Simulation summary

pre-reactive complex for the oxidative addition reaction W(CO)5 + NH3 → WH(NH2)(CO)5 in the gas phase, singlet state
functional: PW6B95-D3(BJ)//ωB97X-D3(BJ)
remark: not checked against measurements
ΔH(298 K) relative to separated reactants: -131.3 kJ/mol

intermediate of the gas-phase ligand exchange Ru(EtCp)2 + AlCl3 → Ru(EtCp)Cl + Al(EtCp)Cl2, total spin 0, having both the existing and the new bonds
functional: r²SCAN-D4//ωB97X-D3(BJ)
remark: not checked against measurements
ΔH(298 K) relative to separated reactants: 28.4 kJ/mol

reactant complex of the gas-phase protolysis Si(CH3)3(N(CH3)2) + HCOOH → Si(CH3)3(OCHO) + HN(CH3)2, singlet state
functional: r²SCAN-D4//ωB97X-D3(BJ)
remark: not checked against measurements
ΔH(298 K) relative to separated reactants: -53.9 kJ/mol

the product complex of the gas-phase ligand exchange HfF4 + SiH2Cl2 → HfHF3 + SiHCl2F, singlet
functional: r²SCAN-D4//ωB97X-D3(BJ)
remark: not checked against measurements
ΔH(298 K) relative to separated reactants: 47.4 kJ/mol